[DFT-LDA] Zr-doped o-HfO2 (Pca2₁) at 75% of the cation sites, with the dopants layered in successive adjacent cation planes perpendicular to a, unclamped Zr24Hf8O64 supercell, homogeneous polarization inversion via centrosymmetric Pbcm, O shifting across the cation planes (remark: not checked against measurements): switching barrier = 139.4 meV per formula unit, energy of the reversed state relative to the start, with the dopants left in place = 0.0 meV per formula unit, spontaneous polarization (half the charge switched along c) = 66.3 μC/cm²
[r2SCAN on HSE06 geometries] cubic diamond (C), substitutional As atom, charge 0, spin 1/2, about C3v symmetry, nucleus: C with 4 C at 1.54 Å, 6.13 Å from the atom with the most spin (remark: the cell is far too small for this state; in a test radical the isotropic part was over 25% off the all-electron value): isotropic ¹³C hyperfine coupling a = 27.1 MHz, axial ¹³C hyperfine coupling b (A∥ = a + 2b) = 0.01 MHz
[HSE06 on r2SCAN+rVV10 geometries] polar orthorhombic (Pca21) HfO2 with Y on 6.25% of the cation sites and compensating vacancies on 1.56% of the O sites, (001) film at 0% biaxial strain, one quasi-random Hf30Y2O63 cell (remark: not checked against measurements): computed band gap (counting any defect levels) = 4.94 eV
[scalar-relativistic MP2] pair of neutral Si and Fe atoms in vacuum, lowest-energy state found, with respect to the isolated atoms (remark: not checked against measurements): interaction energy (0.2 Å apart) = 7000.1 eV, interaction energy (0.25 Å apart) = 4478.0 eV, interaction energy (0.3 Å apart) = 2935.5 eV, interaction energy (0.35 Å apart) = 1980.1 eV, interaction energy (0.4 Å apart) = 1384.2 eV, interaction energy (0.45 Å apart) = 997.7 eV
[ωB97M-V//ωB97X-D3(BJ)] gaseous CF2=CH⁺, cation of: 2,2-difluorovinyl radical (remark: a ground state's spin is unsure): ground-state spin multiplicity = 3
[RPBE//r2SCAN+rVV10] clean Ge(001)-2x1, reaction SiH2Cl2(g) → SiHCl2* + H* (dissociative adsorption; SiHCl2 goes to the P atom and H to the Ge atom) at the two atoms of one dimer (bare Ge and bare P), 2.56 nm² slab cell (remark: not checked against measurements): adsorption energy before reaction (negative if bound) = 0.08 eV, reaction energy (from the separated reactants to the product) = -0.65 eV
[DFT-LDA] Si:HfO2, tetragonal P42/nmc, 3.12% cation-site substitution with 1.56% O-site vacancies that are not charge-compensated, cell and ions relaxed to zero stress, single Hf31SiO63 SQS cell (remark: not checked against measurements): shortest edge of the pseudocubic cell = 4.996 Å, middle edge of the pseudocubic cell = 4.997 Å, longest edge of the pseudocubic cell = 5.077 Å
[transition-state theory on ωB97M-V//r2SCAN+rVV10] amorphous SiO2 surface bearing 4.1 OH groups per nm², reaction [C4H9O3P]H* + Hf(MeCp)2Me(OMe) → [C4H9O3P]Hf(MeCp)2(OMe)* + CH4 (Hf(MeCp)2Me(OMe) = methoxo(methyl)bis(methylcyclopentadienyl)hafnium) at a full inhibitor layer of butylphosphonic acid (bound by BuPO3H2 + OH* → PC4H10O3* + H2O; 3.4 per nm²), less one molecule per cell,, 1.45 nm² supercell, gas pressure 10 Pa (remark: not checked against measurements; from a constrained structure, not a true saddle; one patch of a glass that a learned potential made; the slab has a lower form; the true top may be higher; with estimated vibrations): Arrhenius activation energy of the reaction from the adsorbed state (250 °C) = 0.48 eV, log10 of the rate constant of the reaction from the adsorbed state in s⁻¹ (250 °C) = 6.5, log10 of the reverse rate constant in s⁻¹ (250 °C) = -7.1, log10 of the reaction probability per collision (250 °C) = -3.7
[r2SCAN meta-GGA] amorphous indium gallium oxide with an atomic In:Ga ratio of 1:5, O atom (neighbours Ga at 1.85 Å (which has 4 O), Ga at 2.16 Å (5 O), In at 2.18 Å (4 O), Ga at 2.33 Å (6 O); 2.43 Å from the defect) at an O vacancy holding one H (charge 0; as H on metal; the missing O was bonded to 3 Ga; nearest metals Ga at 1.8 Å, Ga at 2.1 Å, Ga at 2.3 Å, Ga at 3.2 Å and Ga at 3.3 Å) (remark: a learned potential made the glass; it may ionize in a larger cell; this form is never the stable one in HSE06): net s spin on the atom (in its PAW sphere) = 0.008 electrons, net p spin on the atom (in its PAW sphere) = 0.073 electrons
[ωB97X-D3(BJ)] gaseous NiHCl(CO)3: dipole moment = 4.06 D
[r2SCAN meta-GGA] InGaZnO4 (amorphous, quench rate = 270 K/ps), O atom (bonded to 1 Ga and 3 Zn at 1.83 to 2.08 Å), undefected host, quenched structure no. 3 (remark: such values missed their lab check; a learned potential made the glass): quadrupole coupling C_Q of ¹⁷O = -1.73 MHz, field-gradient asymmetry η = 0.36
[HSE06 ΔSCF] amorphous Al2O3 on amorphous InGaZn4O7, Zn atom (bonded to 4 O at 1.94 to 2.05 Å; 2.8 Å into the amorphous InGaZn4O7 from the interface) in a stack (remark: atoms' shifts narrowly missed their lab check; one small model of the interface): core-level Zn 2p binding-energy shift (relative to the mean line inside the amorphous InGaZn4O7) = 0.50 eV
[transition-state theory on rev-vdW-DF2//r2SCAN+rVV10] clean W(110), reaction MoF6 → MoF5* + F* at a full inhibitor layer of butanethiol (bound by BuSH → C4H9* + S* + ½ H2; 2.7 per nm²), 1.48 nm² supercell, gas pressure 10 Pa (remark: not checked against measurements; a higher saddle may lie on the way; an unconfirmed saddle; its electronic state is in doubt; the inhibitors move aside, over an unknown barrier; with estimated vibrations): Arrhenius activation energy of the reaction from the adsorbed state (400 °C) = 0.21 eV, log10 of the rate constant of the reaction from the adsorbed state in s⁻¹ (400 °C) = 11.7, log10 of the reverse rate constant in s⁻¹ (400 °C) = 9.0, log10 of the forward rate per site in s⁻¹, ignoring the reverse reaction (400 °C) = 4.1
[r2SCAN meta-GGA] amorphous indium zinc oxide with an atomic In:Zn ratio of 2:1, Zn atom (bonded to 4 O at 1.90 to 2.12 Å), undefected host, quenched structure no. 2 (remark: such values missed their lab check; a learned potential made the glass): quadrupole coupling C_Q of ⁶⁷Zn = 21.1 MHz, field-gradient asymmetry η = 0.62
[DD-PBE0 on HSE06 geometries] HfZrO4 [Pc, #7], Al on the Hf site, polar orthorhombic phase, Hf and Zr in alternate (001) planes, charge +1, spin 1, about C1 symmetry, nucleus: O with 1 Hf at 2.02 Å, 1 Zr at 2.12 Å and 1 O at 2.26 Å, 2.78 Å from the atom with the most spin (remark: a lower, rearranged state exists): isotropic ¹⁷O hyperfine coupling a = -19.3 MHz, axial ¹⁷O hyperfine coupling b (A∥ = a + 2b) = -47.1 MHz, quadrupole coupling eQVzz/h of ¹⁷O = -10.0 MHz, net spin on the atom (in its Voronoi cell) = 0.592 electrons
[r2SCAN-D4//ωB97X-D3(BJ)] gaseous BF2(NH2), name: aminodifluoroborane (remark: this method's mean absolute error is over its lab check's limit): vertical ionization energy = 11.26 eV